Computed values

When an In atom (bonded to 5 O; 2.63 Å from the defect) at interstitial H (charge -1; as H on metal; nearest metals Ga at 1.6 Å, In at 2.6 Å, Zn at 2.7 Å, In at 3.4 Å and Ga at 3.6 Å) in low-density non-crystalline InGaZnO₄ (mass density 4.75 g/cm³) is calculated with HSE06 on r2SCAN geometries (remark: such values missed their lab check, which had only other elements; a learned potential made the glass; usually not the lowest form at this charge), the quadrupole coupling C_Q of ¹¹⁵In is -223 MHz.